DFT results

When wurtzite-stannite copper zinc germanium sulfide [Pmn2$_{1}$, No. 31] is calculated with r²SCAN (remark: signs depend on the cell's orientation), the Pockels coefficient (r33) is -3.90 pm/V, the Pockels coefficient (r23) is 1.75 pm/V, the Pockels coefficient (r42) is 1.12 pm/V, the Pockels coefficient (r51) is 0.43 pm/V and the Pockels coefficient (r13) is 0.10 pm/V.
We ran r²SCAN on CaP$_{2}$N$_{4}$ [Cc, No. 9] (remark: signs depend on the cell's orientation) and found that its Pockels coefficient (r42) is -0.62 pm/V, its Pockels coefficient (r31) is 0.62 pm/V, its Pockels coefficient (r53) is -0.32 pm/V and its Pockels coefficient (r11) is 0.31 pm/V.
When GaAlO3 [Pna21] is calculated with r²SCAN (remark: signs depend on the cell's orientation), the Pockels coefficient (r51) is -0.58 pm/V, the Pockels coefficient (r23) is 0.40 pm/V, the Pockels coefficient (r33) is -0.28 pm/V, the Pockels coefficient (r42) is -0.11 pm/V and the Pockels coefficient (r13) is -0.01 pm/V.
When Zn$_{2}$SeS [R3m, No. 160] is calculated with r²SCAN (remark: signs depend on the cell's orientation), the Pockels coefficient (r33) is -2.45 pm/V, the Pockels coefficient (r22) is 1.72 pm/V, the Pockels coefficient (r51) is 1.18 pm/V and the Pockels coefficient (r13) is 1.18 pm/V.
When W$_{3}$MoSe$_{8}$ [P$\bar{6}$m2, No. 187] is calculated with r2SCAN and r2SCAN+rVV10 (remark: signs depend on the cell's orientation), the Pockels coefficient (r22) is -0.10 pm/V.
When Ag$_{3}$NbSe$_{2}$S$_{2}$ [Cmm2, No. 35] is calculated with r2SCAN and r2SCAN+rVV10 (remark: signs depend on the cell's orientation), the Pockels coefficient (r33) is 0.76 pm/V, the Pockels coefficient (r51) is -0.62 pm/V, the Pockels coefficient (r23) is 0.43 pm/V, the Pockels coefficient (r13) is -0.34 pm/V and the Pockels coefficient (r42) is 0.26 pm/V.
When tellurium dioxide [C2, No. 5] is calculated with r²SCAN (remark: signs depend on the cell's orientation), the Pockels coefficient (r12) is -2.99 pm/V and the Pockels coefficient (r52) is -1.97 pm/V.
We ran r²SCAN on Cu$_{3}$VTe$_{2}$S$_{2}$ [Cmm2, No. 35] (remark: signs depend on the cell's orientation) and found that its Pockels coefficient (r33) is 1.37 pm/V, its Pockels coefficient (r51) is -1.23 pm/V, its Pockels coefficient (r42) is -0.27 pm/V, its Pockels coefficient (r13) is -0.13 pm/V and its Pockels coefficient (r23) is -0.04 pm/V.
When potassium nonahydridorhenate [P$\bar{6}$2m, No. 189] is calculated with r²SCAN (remark: signs depend on the cell's orientation), the Pockels coefficient (r11) is 0.88 pm/V.
When RhSi2O(PO4)3 [P321] is calculated with r²SCAN (remark: signs depend on the cell's orientation), the Pockels coefficient (r11) is 0.11 pm/V and the Pockels coefficient (r41) is -0.02 pm/V.
When BaAlBO$_{4}$ [Cm, No. 8] is calculated with r²SCAN (remark: signs depend on the cell's orientation), the Pockels coefficient (r62) is -4.46 pm/V, the Pockels coefficient (r42) is -3.66 pm/V, the Pockels coefficient (r33) is 3.65 pm/V, the Pockels coefficient (r11) is 3.11 pm/V, the Pockels coefficient (r21) is -2.63 pm/V and the Pockels coefficient (r23) is -2.32 pm/V.
When selenium dioxide [Cc, No. 9] is calculated with r2SCAN and r2SCAN+rVV10 (remark: signs depend on the cell's orientation), the Pockels coefficient (r11) is -9.47 pm/V, the Pockels coefficient (r51) is -6.91 pm/V, the Pockels coefficient (r23) is 3.96 pm/V, the Pockels coefficient (r33) is 2.56 pm/V, the Pockels coefficient (r53) is -2.35 pm/V and the Pockels coefficient (r62) is 2.18 pm/V.
We ran r²SCAN on wurtz-kesterite Li$_{2}$ZnSnS$_{4}$ (remark: signs depend on the cell's orientation) and found that its Pockels coefficient (r11) is 2.05 pm/V, its Pockels coefficient (r21) is -1.08 pm/V, its Pockels coefficient (r62) is -1.03 pm/V, its Pockels coefficient (r31) is -0.93 pm/V, its Pockels coefficient (r53) is -0.87 pm/V and its Pockels coefficient (r42) is -0.43 pm/V.
When AsSeS [P2$_{1}$, No. 4] is calculated with r2SCAN and r2SCAN+rVV10 (remark: signs depend on the cell's orientation), the Pockels coefficient (r63) is 0.20 pm/V and the Pockels coefficient (r32) is 0.02 pm/V.
We ran r²SCAN on CeHf7O16 [P1] (remark: signs depend on the cell's orientation) and found that its Pockels coefficient (r41) is -0.44 pm/V, its Pockels coefficient (r63) is -0.43 pm/V, its Pockels coefficient (r11) is -0.43 pm/V, its Pockels coefficient (r23) is 0.40 pm/V, its Pockels coefficient (r22) is 0.27 pm/V and its Pockels coefficient (r42) is 0.24 pm/V.
We ran r²SCAN on chalcopyrite-type CuPN$_{2}$ (remark: signs depend on the cell's orientation) and found that its Pockels coefficient (r41) is -1.41 pm/V and its Pockels coefficient (r63) is -1.16 pm/V.
We ran r²SCAN on YScO$_{2}$S [P4mm, No. 99] (remark: signs depend on the cell's orientation) and found that its Pockels coefficient (r33) is -5.33 pm/V, its Pockels coefficient (r51) is 4.04 pm/V and its Pockels coefficient (r13) is 2.70 pm/V.
We ran r2SCAN and r2SCAN+rVV10 on MgHgSeS [R3m] (remark: signs depend on the cell's orientation) and found that its Pockels coefficient (r22) is -8.79 pm/V, its Pockels coefficient (r33) is 5.50 pm/V, its Pockels coefficient (r51) is -0.99 pm/V and its Pockels coefficient (r13) is -0.42 pm/V.
When Ag2AlSbS4 [P1] is calculated with r²SCAN (remark: signs depend on the cell's orientation), the Pockels coefficient (r32) is -1.64 pm/V, the Pockels coefficient (r21) is -1.13 pm/V, the Pockels coefficient (r12) is 1.02 pm/V, the Pockels coefficient (r13) is -0.32 pm/V, the Pockels coefficient (r51) is -0.18 pm/V and the Pockels coefficient (r31) is -0.01 pm/V.
When Li$_{3}$VO$_{4}$·8H$_{2}$O [P1, No. 1] is calculated with r2SCAN and r2SCAN+rVV10 (remark: signs depend on the cell's orientation), the Pockels coefficient (r51) is -1.16 pm/V, the Pockels coefficient (r53) is 1.13 pm/V, the Pockels coefficient (r13) is -1.12 pm/V, the Pockels coefficient (r31) is 0.84 pm/V, the Pockels coefficient (r61) is -0.50 pm/V and the Pockels coefficient (r42) is 0.49 pm/V.
When Ge(BF4)2 [C2] is calculated with r2SCAN and r2SCAN+rVV10 (remark: signs depend on the cell's orientation), the Pockels coefficient (r61) is 6.28 pm/V, the Pockels coefficient (r41) is -5.80 pm/V, the Pockels coefficient (r43) is 5.59 pm/V, the Pockels coefficient (r63) is -2.88 pm/V, the Pockels coefficient (r32) is 1.95 pm/V and the Pockels coefficient (r22) is 1.68 pm/V.
We ran r²SCAN on beta-gallium(III) selenide (remark: signs depend on the cell's orientation) and found that its Pockels coefficient (r33) is -8.10 pm/V, its Pockels coefficient (r21) is -3.86 pm/V, its Pockels coefficient (r62) is -3.74 pm/V, its Pockels coefficient (r23) is 3.61 pm/V, its Pockels coefficient (r11) is 3.12 pm/V and its Pockels coefficient (r42) is 2.91 pm/V.
We ran r²SCAN on samarium phosphate [P6$_{4}$22, No. 181] (remark: signs depend on the cell's orientation) and found that its Pockels coefficient (r41) is -0.07 pm/V.
When BaGa$_{2}$SiS$_{6}$ [P1, No. 1] is calculated with r²SCAN (remark: signs depend on the cell's orientation), the Pockels coefficient (r23) is -0.54 pm/V, the Pockels coefficient (r41) is 0.54 pm/V, the Pockels coefficient (r63) is 0.52 pm/V, the Pockels coefficient (r52) is 0.49 pm/V, the Pockels coefficient (r42) is -0.40 pm/V and the Pockels coefficient (r53) is 0.36 pm/V.